Computed values

O-vacancy defect near the interface of an amorphous SiO2 film on amorphous InGaZnO4 (3.1 Å into the amorphous InGaZnO4 from interface 2, total charge +2, reaction: H in the O vacancy + H on a nearby anion → the vacancy + H2) was studied in r2SCAN + transition-state theory with a kT/h prefactor (remark: one path at one site in one model; the H2 is bound to the site; the reactants have a lower arrangement; not checked against measurements), where its log10 of the forward rate constant (s⁻¹) from the ZPE-corrected barrier at 125 °C equals 1.9 and its log10 of the forward rate constant (s⁻¹) from the ZPE-corrected barrier at 400 °C equals 6.6.
Within RPBE + transition-state theory with a kT/h prefactor, an O_3≡Si• defect near the interface of SiO2 on the polar faces of 4H-SiC (4.6 Å into the amorphous SiO2 from interface 1, the Si face, (0001), of 4H-SiC against SiO2, total charge 0, reaction: Si-H + H′2 → Si-H′ + HH′) (remark: one path at one site in one model; the same calculation in HSE06 missed its lab check) is found to have a log10 of the forward rate constant (s⁻¹) from the ZPE-corrected barrier at 125 °C of -23.3, a log10 of the forward rate constant (s⁻¹) from the ZPE-corrected barrier at 400 °C of -8.3, a log10 of the ZPE-corrected reverse rate constant in s⁻¹ at 125 °C of -22.9 and a log10 of the ZPE-corrected reverse rate constant in s⁻¹ at 400 °C of -8.1.
a Si dangling bond (backed by two Si and one O) near the interface of HfO2/SiO2 on Si(001) (0.6 Å into the Si from interface 1, the upper (001) face of Si against SiO2, total charge 0, reaction: Si-F + H2O → Si-OH + HF) was studied in r2SCAN+rVV10 + transition-state theory with a kT/h prefactor (remark: one path at one site in one model; not checked against measurements), where its log10 of the forward rate constant (s⁻¹) from the ZPE-corrected barrier at 125 °C equals -1.2, its log10 of the forward rate constant (s⁻¹) from the ZPE-corrected barrier at 400 °C equals 4.8, its log10 of the ZPE-corrected reverse rate constant in s⁻¹ at 125 °C equals -21.2 and its log10 of the ZPE-corrected reverse rate constant in s⁻¹ at 400 °C equals -7.0.
Within r2SCAN + transition-state theory with a kT/h prefactor, a regular Al-O bond near the interface of Al2O3 on Ga-terminated GaAs(001) (1.2 Å into the amorphous Al2O3 from interface 1, the upper cation-terminated (001) face of GaAs against Al2O3, total charge 0, reaction: Al-O + H2O → Al-OH + H-O) (remark: one path at one site in one model; not checked against measurements) is found to have a log10 of the forward rate constant (s⁻¹) from the ZPE-corrected barrier at 125 °C of 1.8 and a log10 of the forward rate constant (s⁻¹) from the ZPE-corrected barrier at 400 °C of 6.5.
a vacant O site near the amorphous HfO2/monolayer WSe2 interface (2.0 Å into the amorphous HfO2 from interface 1, total charge +1, reaction: H in the O vacancy → the vacancy + H on a nearby anion) was studied in r2SCAN+rVV10 + transition-state theory with a kT/h prefactor (remark: one path at one site in one model; not checked against measurements), where its log10 of the forward rate constant (s⁻¹) from the ZPE-corrected barrier at 125 °C equals -20.8, its log10 of the forward rate constant (s⁻¹) from the ZPE-corrected barrier at 400 °C equals -6.8, its log10 of the ZPE-corrected reverse rate constant in s⁻¹ at 125 °C equals 9.9 and its log10 of the ZPE-corrected reverse rate constant in s⁻¹ at 400 °C equals 11.3.
Within r2SCAN+rVV10 + transition-state theory with a kT/h prefactor, a regular Hf-O bond near the interface of orthorhombic Hf0.5Zr0.5O2(100) on amorphous SiO2 (0.2 Å into the orthorhombic Hf0.5Zr0.5O2 from interface 1, total charge 0, reaction: among the atoms of Hf-O + H2O, a step that breaks Hf-O, O-Si and O-H and forms O-H) (remark: one path at one site in one model; a more direct path may be much lower; not checked against measurements) is found to have a log10 of the forward rate constant (s⁻¹) from the ZPE-corrected barrier at 125 °C of 2.5, a log10 of the forward rate constant (s⁻¹) from the ZPE-corrected barrier at 400 °C of 7.0, a log10 of the ZPE-corrected reverse rate constant in s⁻¹ at 125 °C of 5.4 and a log10 of the ZPE-corrected reverse rate constant in s⁻¹ at 400 °C of 8.7.
a threefold-coordinated N with a dangling bond (bonded to two Si and one Ga) near Si3N4/GaN interfaces on polar GaN faces (1.4 Å into the amorphous Si3N4 from interface 1, the Ga face, (0001), of GaN against Si3N4, total charge 0, reaction: N• + H2 → N-H + H) was studied in r2SCAN + transition-state theory with a kT/h prefactor (remark: one path at one site in one model; not checked against measurements), where its log10 of the forward rate constant (s⁻¹) from the ZPE-corrected barrier at 125 °C equals 6.9, its log10 of the forward rate constant (s⁻¹) from the ZPE-corrected barrier at 400 °C equals 9.6, its log10 of the ZPE-corrected reverse rate constant in s⁻¹ at 125 °C equals 8.9 and its log10 of the ZPE-corrected reverse rate constant in s⁻¹ at 400 °C equals 10.8.
Within HISS + transition-state theory with a kT/h prefactor, DB_Si (Ge2Si back-bond configuration) near the Si0.75Ge0.25(001)/SiO2/HfO2 interface (Si0.75Ge0.25 at the in-plane lattice constant of Si) (0.6 Å into the Si0.75Ge0.25 from interface 4, the lower (001) face of Si0.75Ge0.25 against SiO2, total charge 0, reaction: Si• + H2 → Si-H + H) (remark: one path at one site in one model; the released atom ends up bonded, not free; an end point may not be fully relaxed; more than one step, with one saddle converged; the same calculation in HSE06 missed its lab check) is found to have a log10 of the forward rate constant (s⁻¹) from the ZPE-corrected barrier at 125 °C of 1.4 and a log10 of the forward rate constant (s⁻¹) from the ZPE-corrected barrier at 400 °C of 6.4.